Calculated properties

With HSE, we obtain for ordered Y2In0.5Al0.5 (space group P-6m2, No. 187) (remark: without LO-TO splitting) a top zone-centre optical mode of 231 1/cm.
With EAM (force field), we obtain for PtCu2Ag (space group I-4m2, No. 119) an atomic volume of 13.6 Å3/atom.